Calculated properties

1. ZrNb<sub>2</sub>CN<sub>2</sub>(10-10) slab in No. 164, 8.2 Å film: optB88-vdW (remark: doubtful: it includes the strain energy of another functional's geometry) surface energy 2.64 J/m²